{"compound": "amorphous 3:1:1 indium-gallium-zinc oxide", "system": "O atom (bonded to 1 In, 1 Ga and 1 Zn; 2.92 Å from the defect) at an O vacancy (charge +2; the missing O was bonded to 2 In and 2 Zn; nearest metals Zn at 2.2 Å, Zn at 2.7 Å, In at 2.9 Å, Ga at 3.1 Å and Ga at 3.1 Å)", "method": "LAK on r2SCAN geometries", "remark": "such values missed their lab check; a learned potential made the glass", "nuclear quadrupole coupling constant C_Q of ¹⁷O [MHz]": 5.43}
{"compound": "gas-phase ion-pair formation e⁻ + Ru(PhEt)(dmbd) → Ru(PhEt)⁻ + dmbd⁺ + e⁻", "system": "PhEt: ethylbenzene, dmbd: 2,3-dimethylbutadiene", "method": "PBE0-D3(BJ)//ωB97X-D3(BJ)", "remark": "not checked against measurements", "0 K thermochemical threshold energy [eV]": 11.45}
{"compound": "GaN (10-10) (clean surface, in-plane strain −3.0%)", "system": "reaction NH3(g) → NH2* + H* (dissociative adsorption; NH2 goes to the Ga atom and H to the N atom) at two bonded surface atoms (bare Ga and bare N), in-plane supercell area 1.24 nm²", "method": "ωB97M-V//r2SCAN+rVV10", "remark": "not checked against measurements", "energy of adsorption before reaction, with negative values for bound states [eV]": -1.72, "reaction energy from separated reactants to product [eV]": -2.57}
{"compound": "SiO2 (amorphous, 4.1 surface OH per nm²)", "system": "C atom (in a molecule with no bond to the surface; bonded to H and 2 C; one of 3 alike) of intact adsorbed pyridine, adsorbed at a surface density of 0.69 × 10¹⁴ per cm²", "method": "r2SCAN+rVV10", "remark": "one small patch, and a learned potential made the glass; the surface is metastable, as it has a lower form", "interatomic distance between bonded C and H atoms [Å]": 1.08, "d_min(C–C) [Å]": 1.38, "length of the longest carbon–carbon bond [Å]": 1.39, "vertical offset Δz from the highest non-H atom of the pre-adsorption surface [Å]": 0.3}
{"compound": "lanthanum- and cerium-doped Pca2_1 ZrO2 with the two dopants on 6.25% and 3.12% of the cation sites respectively and 1.56% of the O sites vacant for charge compensation", "system": "σ = 0, single SQS configuration, Zr29La2CeO63", "method": "r2SCAN+rVV10", "effective number of nearest neighbors of La": 6.7, "average first-shell bond length of La [Å]": 2.400, "effective number of nearest neighbors of Zr": 6.6, "average first-shell bond length of Zr [Å]": 2.145, "effective number of nearest neighbors of Ce": 6.9, "average first-shell bond length of Ce [Å]": 2.281}
{"compound": "fcc Cs", "system": "r2SCAN-relaxed structure", "method": "LAK", "ρ₀λ product (constant mean free path approximation) [×10⁻¹⁶ Ω m²]": 31.6}
{"compound": "pyridine adsorbed on bare β-Mo2N(001)", "system": "undissociated, 0.69 molecules/nm²", "method": "rev-vdW-DF2", "remark": "the same calculation in r2SCAN+rVV10 missed its lab check; the surface is metastable, as it has a lower form", "adsorption energy, defined as E(adsorbate/surface) − E(surface) − E(free adsorbate) [eV]": -2.72}
{"compound": "polar orthorhombic HfO2 (space group 29) with cation-site Mg at 6.25% and compensating O vacancies on 3.12% of the O sublattice", "system": "(001) film, +2% biaxial strain, one Hf30Mg2O62 SQS", "method": "DFT-PBEsol", "remark": "not checked against measurements", "tr(ε^S)/3 (static, relative)": 24.0, "clamped out-of-plane dielectric constant of the film (static)": 24.6, "average ion-clamped dielectric constant ε_∞": 4.97, "static dielectric constant for E ∥ a (long axis), clamped cell": 21.0, "b-axis static k value at fixed strain": 26.5, "ε_cc(0) at fixed strain, c being the polar axis": 24.6}
{"compound": "silicon (space group Fd-3m) with a substitutional nitrogen concentration of 1.5×10²¹ atoms/cm³ (3.12 at.%)", "system": "periodically repeated neutral impurity with 3m point symmetry, at the pure host's r2SCAN lattice constants, SOC not included", "method": "HSE06 on r2SCAN geometries", "remark": "not checked against measurements; another form is close in energy, and other methods may prefer it; one dopant per cell can't show mixed charge states", "no. of free carriers per dopant (host conduction or valence band)": 0.00}
{"compound": "Fe_W + H adatom pair in a suspended 2H-WS2 monolayer", "method": "r2SCAN+rVV10 with spin–orbit coupling", "remark": "such values missed their lab check", "(0/+1) CTL above the VBM [eV]": 0.13, "(0/+1) CTL below the CBM [eV]": 1.58, "(+1/0) charge transition level relative to the vacuum level [eV]": -5.59, "(−1/0) CTL above the VBM [eV]": 1.17, "(−1/0) CTL below the CBM [eV]": 0.54, "(0/-1) charge transition level relative to the vacuum level [eV]": -4.56}
{"compound": "the reactant complex of the gas-phase protolysis MoO2Cl2 + (CH3)3CNH2 → MoO2((CH3)3CNH)Cl + HCl", "system": "singlet", "method": "PBE0-D3(BJ)//ωB97X-D3(BJ)", "remark": "not checked against measurements", "enthalpy relative to the separated reactants at 298 K [kJ/mol]": -83.6}
{"compound": "initially clean amorphous InGaZnO4 with 1.7 O atoms per nm² each replaced by 2 F", "system": "reaction O(surface) + 2 HF(g) → 2 F(surface) + H2O(g), 1.16 nm² slab cell", "method": "RPA@PBEsol//r2SCAN+rVV10", "remark": "not checked against measurements; one patch of a glass that a learned potential made", "average reaction energy from zero to this coverage [eV]": -1.86}